Simulation summary

amorphous phase of Hf2Si2O5N2, reaction Si-N + NH3 → Si-NH2 + H-N of one molecule with one Si-N bond, at one 1.78 Å bond picked for a low transition state and for a low product, with the attacked Si bonded to 3 O and 1 N, and the leaving N to 3 Si at angles of 116° and 120° to the bond; r2SCAN+rVV10 (remark: barely checked against measurements; a learned potential made the glass; probably about 0.2 eV too low, to judge by coupled cluster on molecules; the search is unsure in glasses with a metal); transition-state energy (relative to the free gas and the empty glass) 0.09 eV; activation barrier (from the molecule's lowest state beside the bond) 0.25 eV
NH2/NH-terminated amorphous Si3N4 (4.3 NH2/nm², 4.3 NH/nm²), reaction Mo(CO)6 → Mo(CO)5* + CO at a full inhibitor layer of CF3COOH (bound by CF3COOH + NH2* → C2O2F3* + NH3; 3.4 per nm²), 1.16 nm² cell; rev-vdW-DF2//r2SCAN+rVV10 (remark: not checked against measurements; from a constrained structure, not a true saddle; its edge-sharing tetrahedra may be unusually reactive; one patch of a glass that a learned potential made; the slab has a lower form); transition-state energy (relative to the separated reactants) 1.59 eV; activation barrier (from the adsorbed state) 1.99 eV; shift of the transition-state energy by the inhibitor (inhibited less uninhibited surface, each at its best site) 0.93 eV
clean Ru(0001), reaction [C4H4S]* + Ru(tmm)(CO)3 → [C4H4S]Ru(tmm)(CO)2* + CO (Ru(tmm)(CO)3 = tricarbonyl(trimethylenemethane)ruthenium) at a full inhibitor layer of thiophene (bound by thiophene → C4H4S*; 2.5 per nm²), 1.57 nm² cell; optB88-vdW//r2SCAN+rVV10 (remark: not checked against measurements; an unconfirmed saddle); transition-state energy (relative to the separated reactants) -0.08 eV; activation barrier (from the adsorbed state) 0.82 eV
bare W(110), reaction TaCl5 → TaCl5* (between the inhibitors) at a full inhibitor layer of (dimethylamino)trimethylsilane (bound by SiMe3(NMe2) → SiC5H14N* + ½ H2; 2.0 per nm²), 1.48 nm² cell; rev-vdW-DF2//r2SCAN+rVV10 (remark: not checked against measurements; the inhibitors move aside, over an unknown barrier; the top may be a constrained point on the way into the layer); transition-state energy (relative to the separated reactants) -0.14 eV; activation barrier (from the adsorbed state) 0.45 eV